Calculated properties

Calculations on GaAl2N2P [P21] (+2% uniaxial strain along [100]) with PBE yield a mean electron mass of 0.23 electron masses.
Calculations on LaGaSc2O6 [R3, No. 146] with PBE (remark: doubtful) yield a mean electron mass of 3.55 electron masses.
Calculations on Zn3SSeTe [P3m1, No. 156] ((0001) plane strained biaxially by +0.75%) with PBE+D3(BJ) yield a mean electron mass of 0.11 electron masses.
Calculations on MoSSe [P-6m2, No. 187] (shear strain of +6.75% between the [11-20] and [1-100] directions) with GFN1-xTB (tight binding) yield a mean electron mass of 0.84 electron masses.
Calculations on a two-dimensional crystal of ordered InSe0.5S0.5 (in-plane strain: +1.5%, biaxial) with PBEsol yield a mean electron mass of 0.20 electron masses.
Calculations on Cs2Sn2Cl3Br3 [P-4m2, No. 115] with PBE yield a mean electron mass of 0.17 electron masses.
Calculations on Hf2ZrGe2O10 [R3m, No. 160] with r2SCAN (remark: doubtful) yield a mean electron mass of 1.45 electron masses.
Calculations on CsLiCrO4 (lithium cesium chromate) [F-43m, No. 216] (+3% biaxial strain in (111), no Poisson relaxation) with PBE yield a mean electron mass of 3.70 electron masses.
Calculations on rutile magnesium difluoride [P4_2/mnm, No. 136] (+0.8% [110] uniaxial strain) with PBE yield a mean electron mass of 0.53 electron masses.
Calculations on Sr3HfTi2O9 [P4/mmm, No. 123] (at a pressure of 2.5 GPa) with vdW-DF yield a mean electron mass of 0.64 electron masses.
With RPBE, we obtain for a two-dimensional crystal of GeSb2Se2Te2 (in-plane strain: -1.5%, biaxial) a mean electron mass of 0.34 electron masses.
With LDA, we obtain for BaSrTi2O6 (BST 50/50) [P4/mmm, No. 123] a mean electron mass of 0.55 electron masses.
Calculations on ordered InSe0.25S0.75 [P-3m1, No. 164] ((0001) plane strained biaxially by +2%) with r2SCAN+D3(BJ) yield a mean electron mass of 0.14 electron masses.
Calculations on spinel trigermanium tetranitride (+2% axial strain along [110] at fixed cross-section) with PBE yield a mean electron mass of 0.17 electron masses.
Calculations on SbSeI [Pnma] (+0.5% uniaxial strain along [100]) with PBEsol+D3(BJ) yield a mean electron mass of 0.24 electron masses.
With WC+SOC, we obtain for rock salt silver monochloride [Fm-3m, No. 225] ((111) plane strained biaxially by +2.4%) a mean electron mass of 0.25 electron masses. In the lab, unstrained AgCl (Fm-3m) shows an electron mass of 0.431 m_e (polaron mass, low temperature, cyclotron resonance).
Calculations on MgCdSn2O6 [R3, No. 146] (+2% biaxial strain in (0001), no Poisson relaxation) with PBEsol yield a mean electron mass of 0.21 electron masses.
With PBE, we obtain for ordered Ge1.5Si1.5N4 [R3, No. 146] ((10-10) plane strained biaxially by +2.4%) a mean electron mass of 0.31 electron masses.
With r2SCAN+D3(BJ)-ATM, we obtain for Ba3ZrTi2O9 [Amm2, No. 38] (+2% biaxial strain in (001), no Poisson relaxation) a mean electron mass of 1.30 electron masses.
With r2SCAN, we obtain for marcasite-type ruthenium diarsenide ((001) plane strained biaxially by +3%) a mean electron mass of 0.67 electron masses.
With PBE, we obtain for ordered Hf0.25Zr0.75S2 [P1, No. 1] (-0.8% [100] uniaxial strain) a mean electron mass of 0.64 electron masses.
With PBEsol, we obtain for RbCs4F3Br2 [P4/mmm, No. 123] a mean electron mass of 0.41 electron masses.
With rev-vdW-DF2, we obtain for ordered Sn0.5Ge0.5Se [Pmc2_1, No. 26] (remark: doubtful: the k-points may have missed a band edge, or a crossing of bands) a mean electron mass of 0.48 electron masses.
Calculations on KH2PO3Te [Cm] (-1.2% uniaxial strain along [010]) with SCAN yield a mean electron mass of 0.67 electron masses.
Calculations on HfZr2TiO8 [Cmm2, No. 35] ((001) plane strained biaxially by -3%) with PBEsol (remark: doubtful) yield a mean electron mass of 1.37 electron masses.
With LDA, we obtain for Al2PAs [P3m1] (+3% uniaxial strain along [0001]) a mean electron mass of 0.32 electron masses.
Calculations on PbCdSe2 [R3m] with GLLB-SC (remark: doubtful) yield a mean electron mass of 0.50 electron masses.
Calculations on YTlSSe [R3m, No. 160] with revPBE yield a mean electron mass of 1.43 electron masses.
Calculations on CuAsF4 [R-3m, No. 166] (fixed CuSbF4 cell) with LDA yield a mean electron mass of 1.11 electron masses.
Calculations on MgZn2O3 [Cmc2_1, No. 36] with PBE yield a mean electron mass of 0.23 electron masses.
Calculations on Ge5Si [Imm2, No. 44] ((001) plane strained biaxially by -0.5%) with PBEsol (remark: doubtful: the gap is so narrow that the bands may be inverted) yield a mean electron mass of 0.12 electron masses.
With LDA, we obtain for Zr3Si3N8 [R3, No. 146] ((0001) plane strained biaxially by -1.5%) a mean electron mass of 1.14 electron masses.